{"formula": "NbW3S4Te4", "sg": "No. 6", "xc": "rev-vdW-DF2", "volume per atom [Å³ per atom]": 22.2}
{"formula": "MnB4 (manganese tetraboride)", "sg": "No. 58", "case": "+1.5% uniaxial strain along [100]", "xc": "r²SCAN+rVV10", "electronic DOS in a window of about ±0.2 eV centered on the Fermi energy [states/eV per atom]": 0.117, "near-EF spin polarization [%]": -20.37, "maximum local spin moment [μ_B]": 0.703}
{"formula": "Ba2SrIn3Si3H3", "sg": "No. 146", "xc": "r2SCAN meta-GGA", "median optical transition energy E_med [eV]": 2.909}
{"formula": "PdAg3", "sg": "P63/mmc", "xc": "RPA@r²SCAN", "enthalpy of formation [eV per atom]": -0.07}
{"formula": "La3Cu", "sg": "No. 44", "xc": "BEEF-vdW", "electronic DOS in a window of about ±0.2 eV centered on the Fermi energy [states/eV per atom]": 1.236, "avg. Fermi velocity vF [10⁵ m/s]": 2.448}
{"formula": "VCu8", "sg": "I4/mmm", "case": "+4.5% uniaxial strain along [001], other dimensions held", "xc": "SevenNet-0 (machine-learned potential)", "remark": "not the ground state", "total energy per atom referenced to zero strain [meV/atom]": 11.31, "uniaxial stress (tension positive) [GPa]": 6.288}
{"formula": "MnIr8", "sg": "No. 139", "xc": "HSE06 hybrid DFT", "electronic DOS in a window of about ±0.2 eV centered on the Fermi energy [states/eV per atom]": 0.575, "near-EF spin polarization [%]": -7.50, "maximum local spin moment [μ_B]": 3.959}
{"formula": "AgSbTe2 (silver antimony telluride)", "sg": "No. 65", "xc": "sX-LDA", "calculated bandgap energy [eV]": 0.00, "experiment": "AgSbTe2 (Fm-3m): band gap = 0.01 eV (very narrow gap, indirect)"}
{"formula": "GeSi5", "sg": "No. 164", "case": "+1% uniaxial strain along [0001]", "xc": "DFT-LDA", "remark": "doubtful: the gap is so narrow that the bands may be inverted", "average electron effective mass [m_0]": 0.27}
{"formula": "RuPt2AgAl4", "sg": "Pmmm", "xc": "r2SCAN meta-GGA", "electronic DOS in a window of about ±0.2 eV centered on the Fermi energy [states/eV per atom]": 0.286}
{"formula": "NiTe2", "sg": "Cmcm", "xc": "r²SCAN+rVV10", "theoretical density [g/cm3]": 7.569, "nearest-neighbor distance averaged over all atoms [angstrom]": 2.533, "unit-cell parameter a [angstrom]": 3.820, "lattice parameter b [angstrom]": 13.09, "lattice parameter c [angstrom]": 5.510, "shortest interatomic distance involving Ni [angstrom]": 2.524, "experiment": "NiTe2 (melonite, P-3m1): density = 7.575 g/cm³ (X-ray density)"}
{"formula": "Cr3Si", "sg": "Pm-3n", "xc": "AM05", "electronic DOS in a window of about ±0.2 eV centered on the Fermi energy [states/eV per atom]": 0.680}
{"formula": "ordered Ga0.625Al0.375As", "sg": "No. 160", "xc": "r2SCAN meta-GGA", "harmonic average of the effective mass of holes over crystal directions [m_0]": 0.193}
{"formula": "Pb2NiWO6 (lead nickel tungstate)", "sg": "No. 12", "xc": "r2SCAN meta-GGA", "remark": "doubtful", "harmonic average of the effective mass of holes over crystal directions [m_0]": 1.038}
{"formula": "CuCr2S4 (copper thiochromite)", "sg": "No. 141", "case": "+1% biaxial strain in the (001) plane", "xc": "DFT (PBEsol)", "electronic DOS in a window of about ±0.4 eV centered on the Fermi energy [states/eV per atom]": 0.437, "near-EF spin polarization [%]": 80.32, "maximum local spin moment [μ_B]": 2.639, "total energy per atom referenced to zero strain [meV/atom]": 1.401, "⟨σ∥⟩ (tension positive) [GPa]": 1.510}
{"formula": "CdHg3MgTe5", "sg": "No. 160", "case": "at 3 GPa", "xc": "DFT (PBEsol)", "volume per atom [Å³ per atom]": 32.2}